DFT results

Within RPBE//rev-vdW-DF2, the reaction AlCpCl* → AlCl* + (Cp)* on Al/Co-terminated CoAl(110) is found to have a transition-state energy relative to the adsorbed reactant of 0.35 eV.